r2SCAN meta-GGA gives a pair made of a F atom occupying a C lattice site and a C-on-Si antisite in 4H-SiC (4H polytype, charge 0, Cs symmetry, atom: the defect's C, with 3 C as neighbours) a largest eigenvalue of the on-site force-constant matrix (all other atoms held fixed) of 27.0 eV/Å², a self-force constant along the middle principal axis with the rest of the lattice frozen of 26.7 eV/Å² and a smallest eigenvalue of the on-site force-constant matrix with all other atoms held fixed of 11.9 eV/Å².
rev-vdW-DF2 with spin-orbit coupling predicts that a bilayer of α-In2Se3 (fourfold side down) in AbBcA BaAcB stacking (stacking sequence read from the bottom up, capital letters denote anions) (remark: not checked against measurements; rough, as the gap is nearly or fully closed; a layer's own planes slip at some shifts, so it may keep its form only by symmetry) has a calculated E_g of 0.0 eV.
one-shot HSE06 on r2SCAN+rVV10 orbitals and geometries gives a freestanding (111)-oriented nonpolar Pbcn HfO2 thin film with a thickness of 5 cation layers ((a, b, c) = (4.9, 5.7, 5.2) Å for indexing, 2:1 F-for-O exchange on both faces, 2 O replaced per face per 48 Å² cell) (remark: not checked against measurements; the k-mesh can miss a band edge) an E_vac − E_VBM averaged over both surfaces of 9.83 eV, an E_ea averaged over the two sides of 3.28 eV and a calculated E_g (counting any surface states) of 6.5 eV.
CCSD(T)//ωB97X-D3(BJ) gives Cl-atom loss on electron ionization of gaseous SnHCl3 (products: SnHCl2⁺ + Cl + 2 e⁻) (remark: not checked against measurements) a thermochemical onset at 0 K of 11.97 eV.
rev-vdW-DF2//r2SCAN+rVV10 predicts that the etch step (*Si)2SiCl2 + HCl(g) → (*Si)SiCl3 + *SiH (HCl breaking the Si-Si back bond; once the site has reacted with 1 Cl2) on Si(100)-(2×1) passivated with one Cl per dimer atom (two per dimer) (1.18 nm² supercell) (remark: r2SCAN+rVV10 missed its lab check on barriers; includes the strain of a crowded layer) has an activation barrier relative to the adsorbed state of 1.49 eV, an energy of the TS referenced to the separated reactants of 1.33 eV, a reverse reaction barrier of 2.33 eV and an effective barrier, defined as the largest rise from any state to a later state of 1.49 eV.
rev-vdW-DF2//r2SCAN+rVV10 predicts that the reaction Mo(CO)6 → MoC6O6* (in which the surface's Si-N bond parts) on Si3N4 (amorphous, 4.3 F and 4.3 NH per nm² of surface) (surface cell area 1.16 nm²) (remark: not checked against measurements; its edge-sharing tetrahedra may be unusually reactive; one patch of a glass that a learned potential made; the slab has a lower form) has a reaction energy with the products still adsorbed, referenced to the separated reactants of -0.30 eV.
optB88-vdW//r2SCAN+rVV10 predicts that the reaction Hf(NMe2)4 → C8H23HfN4* + H* (by C-H scission; Hf(NMe2)4 = tetrakis(dimethylamido)hafnium) at a full inhibitor layer of (dimethylamino)trimethylsilane (bound by SiMe3(NMe2) → SiC5H14N* + ½ H2; 2.0 per nm²), less one molecule per cell, on Mo (110), bare (surface cell area 1.54 nm²) (remark: not checked against measurements) has a reaction energy with the products still adsorbed, referenced to the separated reactants of -2.47 eV.
r2SCAN+rVV10 gives the reaction O-Hf(C5H5)(NMe2)2* + NH3 → O-Hf(NH2)(NMe2)2* + CpH (co-reactant's ligand exchange; following O-H* + HfCp(NMe2)3 → O-Hf(C5H5)(NMe2)2* + HNMe2; the grafted Hf is bonded to one O of the surface) on hydroxylated (101) surface of α-cristobalite SiO2, 4.9 OH nm⁻², all single silanols (1.63 nm² supercell) a bond distance of the new Hf-N bond in the product state of 2.06 Å.
ωB97X-D3(BJ) (ωB97X-V for some structures) predicts that an intermediate of the gas-phase ligand exchange NiCl2 + Al(CH3)3 → Ni(CH3)Cl + Al(CH3)2Cl (triplet, with both the old and the new bonds) has a S − S(separated reactants) at 298 K and 1 bar of -160.6 J/(mol K).
r2SCAN meta-GGA predicts that heavily bismuth-doped 3C-SiC (F-43m, doping concentration 1.8×10²¹ cm⁻³, 3.7% C-site substitution) (neutral dopants arranged periodically, fixed undoped r2SCAN cell, without spin-orbit interaction) (remark: not checked against measurements) has a number of conduction electrons per impurity atom of 1.
r2SCAN meta-GGA gives an In atom (bonded to 5 O; 2.66 Å from the defect) at interstitial H (charge +1; as a hydroxyl; nearest metals Ga at 2.5 Å, In at 2.7 Å, In at 2.7 Å, In at 2.8 Å and Zn at 3.1 Å) in a-InGaZnO4 at a low density of 5.53 g/cm³ (remark: such values missed their lab check, which had only other elements; a learned potential made the glass) an indium-115 quadrupolar coupling C_Q of 98 MHz and an EFG tensor asymmetry of 0.82.
scalar-relativistic ωB97M-V predicts that a free pair of neutral silicon and thallium atoms (lowest electronic state found, relative to the separated-atom limit) (remark: not checked against measurements) has an E_int at R = 0.6 Å of 931.1 eV, an E_int at R = 0.7 Å of 561.0 eV, an E_int at R = 0.8 Å of 348.5 eV and an E_int at R = 0.9 Å of 217.4 eV.
LC-ωPBE-D3(BJ)/SMD//B3LYP-D4 gives the reaction of SiF(CH3)2(OSiH3) with HF in water to give SiF2(CH3)2 and SiH3(OH) (in pure water, 1 M undissociated molecules, continuum solvation only) (remark: checked against only a few measurements; the continuum hydrates HF too weakly) a Gibbs free energy of reaction at 25 °C of -28.6 kJ mol⁻¹.
HSE06 on r2SCAN geometries gives 4H-SiC (P63mc) doped with nitrogen to 1.0×10²¹ cm⁻³ (2.08% of the silicon sites) (charge-neutral periodic doping, hexagonal site bonded to 4 carbon atoms, cell fixed to the undoped r2SCAN lattice, dopant site symmetry 3m, no spin-orbit interaction) (remark: not checked against measurements; another form is close in energy, and other methods may prefer it) a calculated mean energy of the minority-spin N p level in the gap (above the valence band edge) of 2.85 eV, a calculated bottom of the minority-spin N p level in the gap (above the valence band edge) of 2.84 eV, a calculated top of the minority-spin N p level in the gap (above the valence band edge) of 2.86 eV, a filling of the minority-spin N p level in the gap of 0.0 % and a share on N of the minority-spin N p level in the gap of 27 %.
LAK on r2SCAN geometries gives Ge (Fd-3m) with N on 1.56% of the Ge sites (6.8×10²⁰ cm⁻³) (periodic array of neutral dopants, at the undoped r2SCAN lattice, no spin-orbit coupling, conduction band edge taken at L) (remark: not checked against measurements) a ΔE_VBM (doped minus undoped, host cores aligned) of -0.066 eV, a fraction of spectral weight preserved at the valence band edge of 93 % and a percentage contribution of nitrogen to the valence band maximum (VBM) of 1.7 %.
harmonic transition-state theory on RPBE//rev-vdW-DF2 gives the reaction Co(acac)3* → Co(acac)2* + acac* on Si-terminated CoSi2(111) (acac: acetylacetonate) (remark: DFT didn't follow the whole path; the reactant is unbound in this method, so this means little) a log10(k_f/s⁻¹) at 200 °C of 13.0, a log10(k_f/s⁻¹) at 300 °C of 13.1 and a log10(k_f/s⁻¹) at 400 °C of 13.1.
RPBE//rev-vdW-DF2 gives SiHCH3* dissociation into CH3* and SiH* on W(110) an activation energy (E_a) relative to the adsorbed reactant state of 1.24 eV.
transition-state theory on optB88-vdW//r2SCAN+rVV10 gives (cyclopentadienyl)tris(dimethylamido)hafnium adsorbed on a full inhibitor layer of ethanethiol (bound by EtSH → C2H5S* + ½ H2; 6.3 per nm²) on Ru (0001), bare (surface cell area 1.57 nm²) (remark: not checked against measurements; with estimated vibrations) a decadic logarithm of the molecular desorption rate constant in s⁻¹ at 150 °C of 10.8 and a decadic logarithm of the molecular desorption rate constant in s⁻¹ at 250 °C of 12.4.
HSE06 (partly with r2SCAN force constants) + T-matrix and Boltzmann transport gives a Se atom occupying a Ge lattice site in zincblende Ge0.5Si0.5 (ordered cell, defect charge +2, defect density 1e20 cm⁻³, scattering by free carriers not included) (remark: the same calculation in r2SCAN missed its lab check on dopants that give free carriers; from a small supercell, whose images affect the defect strongly; the real, disordered material conducts heat much less well) a phonon thermal conductivity at 300 K with mean free paths limited to 20 nm by boundary scattering of 9.52 W/m·K, a phonon thermal conductivity at 300 K with mean free paths limited to 100 nm by boundary scattering of 24.5 W/m·K and a phonon thermal conductivity at 300 K with mean free paths limited to 1000 nm by boundary scattering of 56.0 W/m·K.
RPBE on r2SCAN geometries predicts that vacancy-mediated Al diffusion in tetragonal IrO2 in #136 (on the Ir sublattice, in a pair with one Ir vacancy) (remark: the same calculation in r2SCAN missed its lab check) has an activation energy of diffusion at a fixed vacancy concentration of 4.12 eV.
optB88-vdW//rev-vdW-DF2 gives atomic I adsorbed on N/Ti-terminated TiN(100) (remark: the same calculation in rev-vdW-DF2 missed its lab check on binding energies) an adsorption free energy in the harmonic approximation at 200 °C and 10 Pa of -2.07 eV, an adsorption free energy in the harmonic approximation at 300 °C and 10 Pa of -1.87 eV and an adsorption free energy in the harmonic approximation at 400 °C and 10 Pa of -1.67 eV.
ωB97M-V//ωB97X-D3(BJ) gives the process CdBr(g) + e⁻ → Cd⁺(g) + Br(g) + 2e⁻ (remark: not checked against measurements) a thermochemical onset at 0 K of 10.29 eV.
HSE06 + Boltzmann transport with a constant mean free path gives hexagonal MoNiP in #189 (geometry optimized at the r²SCAN level) (remark: not checked against measurements) a transverse orbital magnetoresistance ratio averaged over three axes for field times mean free path of 100 T nm of 0.63 %, a transverse orbital magnetoresistance ratio averaged over three axes for field times mean free path of 1000 T nm of 19 %, an orbital Δρ/ρ (B ∥ I, three-axis average, Bℓ = 100 T nm) of 0.26 % and an orbital Δρ/ρ (B ∥ I, three-axis average, Bℓ = 1000 T nm) of 5.9 %.
r2SCAN meta-GGA predicts that a Ga atom (bonded to 4 O; 2.37 Å from the defect) at interstitial H (charge -1; as a hydroxyl; nearest metals Ga at 2.4 Å, Ga at 2.4 Å, In at 2.6 Å, In at 2.6 Å and Ga at 3.0 Å) in amorphous multicomponent oxide with In, Ga and Zn cations in a mole ratio of 1:3:2 (remark: not checked against measurements; a learned potential made the glass; it may ionize in a larger cell; metals trap two of the electrons, and in HSE06 such forms are almost never as stable as charge +1; without the cell's charged background, about 0.2 eV higher per unit of positive charge; with the core hole its sign may differ) has a Ga 1s binding energy shift without final-state effects, relative to the Ga average in the defect-free film of 0.27 eV and an initial-state Ga 1s core-level binding energy shift relative to the same atom in the defect-free structure of 0.24 eV.